## Te$_{4}$TiZr [P2/m], vanadium at the zirconium position, 1 in 4
rVV10 results
density of states within about 0.4 eV of the Fermi level: 0.503 states/eV per atom
spin polarisation near the Fermi level: 22.02 %
net spin moment of the cell: 2.024 μB
largest spin moment on one atom: 1.717 μB

## Hf3AlN [Cmcm]
r2SCAN+rVV10+SOC results
density of states within about 0.4 eV of the Fermi level: 0.467 states/eV per atom

## MgPd$_{4}$Zn$_{3}$ [P4/mmm]
mBEEF results
density of states within about 0.4 eV of the Fermi level: 0.242 states/eV per atom

## CaLaSe$_{2}$ [P4/mmm], potassium at the lanthanum position, 6.25% K
DFT (r2SCAN) results
density of states within about 0.4 eV of the Fermi level: 0.357 states/eV per atom